First-principles data

crystal & symmetry & expt. & method & result \\
\hline
Ba2SnPbRh2Ge4 & Amm2 & - & r²SCAN & calculated density 7.786 g cm⁻³; average nearest-neighbor distance 2.736 Å; a-axis length 6.641 Å; b 6.629 Å; unit-cell edge length c 10.63 Å; Sn–neighbour distance averaged over the 5 closest atoms 2.828 Å \\
CdAl4SbAsP2Se & Pm & - & HSE & calculated density 3.867 g cm⁻³; average nearest-neighbor distance 2.436 Å; a-axis length 7.035 Å; b 4.057 Å; unit-cell edge length c 16.95 Å; lattice angle β of the conventional cell 97.92 deg \\
Li2CdSiTe4 & I-42m & - & HSE & calculated density 4.533 g cm⁻³; average nearest-neighbor distance 2.614 Å; a-axis length 6.214 Å; unit-cell edge length c 12.61 Å; Te–neighbour distance averaged over the 4 closest atoms 2.710 Å \\
Ag2Al2SO3 & C2 & - & GGA-PBEsol & calculated density 5.084 g cm⁻³; average nearest-neighbor distance 1.984 Å; a-axis length 9.526 Å; b 4.939 Å; unit-cell edge length c 5.499 Å; lattice angle β of the conventional cell 118.0 deg \\
HfTiTa2Si2 & Fmm2 & - & r²SCAN & calculated density 10.39 g cm⁻³; average nearest-neighbor distance 2.673 Å; Ti–neighbour distance averaged over the 5 closest atoms 2.728 Å; Hf–neighbour distance averaged over the 5 closest atoms 2.727 Å \\
Sr8ZnAg & Cmmm & - & r²SCAN & calculated density 3.243 g cm⁻³; average nearest-neighbor distance 3.665 Å; a-axis length 5.719 Å; b 27.34 Å; unit-cell edge length c 5.726 Å; Zn–neighbour distance averaged over the 8 closest atoms 3.412 Å \\
PtF4 (platinum tetrafluoride) & I41md & PtF4 (Fdd2): density 7.08 g/cm³ & HSE & calculated density 6.747 g cm⁻³; unit-cell edge length c 5.958 Å; Pt–neighbour distance averaged over the 6 closest atoms 1.960 Å \\
NbTa4Mo4 & Imm2 & - & r²SCAN & calculated density 13.18 g cm⁻³; average nearest-neighbor distance 2.747 Å; a-axis length 3.213 Å; b 9.657 Å; unit-cell edge length c 9.753 Å; Mo–neighbour distance averaged over the 8 closest atoms 2.769 Å \\